First-principles data

Compound  Theory  Remark  Activation energy in the easiest direction minus the bulk's [eV]  Activation energy in the easiest direction minus the bulk's, plus the segregation energy [eV]
Ru diffusion along the Σ3(111)[11̄0] symmetric tilt GB in fcc Rh  RPBE  the same calculation in r2SCAN missed its lab check; not relaxed in its magnetic state  -0.46  -0.48